DFT results

Formula; Symmetry; Case; Method; d_min(Zr–Zr) [Å]
Y9ZrIn6; P1; middle pair; r²SCAN; 3.694